Formula  Symmetry  Method  Result
C4H16Cl2CuN4O8  No. 2  r2SCAN+rVV10 shifted to the HSE06 gap  E_onset (direct absorption, α = 1/μm) 6.42 eV; computed offset of the absorption onset above the band gap 2.44 eV; E_onset (direct absorption, α = 10/μm) 6.98 eV; direct-transition absorption coefficient α(589 nm) 0.00 per μm; photovoltaic efficiency limit of a 0.5 μm film from direct optical transitions 0.0 %
Ba2Mg4InGe3  No. 115  r2SCAN  Ge 4s electron count per atom (filled states) 1.7; centroid of the occupied Ge 4s PDOS (E_F = 0) -8.01 eV; Ge 4p electron count per atom (filled states) 4.1; centroid of the occupied Ge 4p PDOS (E_F = 0) -1.77 eV
TlCrS2  No. 11  r2SCAN  electron effective mass parallel to the layers 0.41 m_e; m*_DOS (electrons) 0.58 m_e; CB effective density of states at 300 K 1.1e+19 cm⁻³; CB1–CB2 separation within the CBM spin channel 0.06 eV; m_h 1.8 m_e; hole eff. mass (in-plane) 1.4 m_e
Sb2O2(CO3)  Cm  r2SCAN+rVV10  ΔE_f -1.38 eV atom⁻¹